DFT results

1. cubic Ti7SiN8 (space group Fm-3m, No. 225), single aluminum impurity atom: DFT (r2SCAN) (remark: it replaces Si; with a chemical potential of 0.0 eV for the replaced atom) dissolution energy from the elemental solute -2.73 eV
2. Mn5Si3-type Zr5Si3 (space group P63/mcm), dilute Ag solute: DFT (r2SCAN) (remark: it replaces Si; with a chemical potential of -1.84 eV for the replaced atom) dissolution energy from the elemental solute 0.88 eV
3. MnFe6Ga6 (space group Immm), dilute Si solute: DFT (r2SCAN) (remark: it replaces Ga; with a chemical potential of -0.14 eV for the replaced atom) dissolution energy from the elemental solute -0.28 eV
4. orthorhombic Yb3Pd (space group Pnma, No. 62), single silicon impurity atom: DFT (r2SCAN) (remark: it replaces Pd; with a chemical potential of -2.06 eV for the replaced atom) dissolution energy from the elemental solute -1.29 eV
5. cubic Ti6Ni16Si7 (space group Fm-3m, No. 225), single arsenic impurity atom: DFT (r2SCAN) (remark: it replaces Si; with a chemical potential of -1.51 eV for the replaced atom) dissolution energy from the elemental solute -0.66 eV
6. tetragonal V3B2 (space group P4/mbm, No. 127), dilute Y replacing vanadium (Y(V)): DFT (r2SCAN) (remark: with a chemical potential of -0.31 eV for the replaced atom) dissolution energy from the elemental solute 4.58 eV
7. trigonal Cr2N (space group P-31m, No. 162), single antimony impurity atom: DFT (r2SCAN) (remark: it replaces Cr; with a chemical potential of 0.0 eV for the replaced atom) dissolution energy from the elemental solute 4.01 eV
8. cubic Ti3TaN4 (space group Pm-3m, No. 221), single indium impurity atom: DFT (r2SCAN) (remark: it replaces Ta; with a chemical potential of -1.56 eV for the replaced atom) dissolution energy from the elemental solute 2.59 eV
9. L12 Ni3Si, dilute B replacing Si (B(Si)): DFT (r2SCAN) (remark: with a chemical potential of -1.75 eV for the replaced atom) dissolution energy from the elemental solute 0.66 eV
10. Sc3GaN (space group Pm-3m), dilute Cu solute: DFT (r2SCAN) (remark: it replaces Ga; with a chemical potential of -2.04 eV for the replaced atom) dissolution energy from the elemental solute -0.65 eV
11. Td-TaIrTe4, single germanium impurity atom: r2SCAN+rVV10 (remark: it replaces Te; with a chemical potential of -0.25 eV for the replaced atom) dissolution energy from the elemental solute 0.40 eV
12. Cr2AlC MAX phase (space group P63/mmc, No. 194), single germanium impurity atom: DFT (r2SCAN) (remark: it replaces Al; with a chemical potential of -0.51 eV for the replaced atom) dissolution energy from the elemental solute -0.08 eV
13. D03 Cu3Al, single iron impurity atom: DFT (r2SCAN) (remark: it replaces Cu; with a chemical potential of -0.06 eV for the replaced atom) dissolution energy from the elemental solute 0.51 eV
14. EuZn2Ge2 (space group P4/nmm), dilute Ga solute: DFT (r2SCAN) (remark: it replaces Ge; with a chemical potential of -0.06 eV for the replaced atom) dissolution energy from the elemental solute -0.30 eV
15. cubic NbN (space group Fm-3m, No. 225), single iridium impurity atom: DFT (r2SCAN) (remark: it replaces N; with a chemical potential of -1.78 eV for the replaced atom) dissolution energy from the elemental solute 3.18 eV
16. Nb5Se4 (space group I4/m), dilute Mn solute: DFT (r2SCAN) (remark: it replaces Nb; with a chemical potential of -0.05 eV for the replaced atom) dissolution energy from the elemental solute 0.36 eV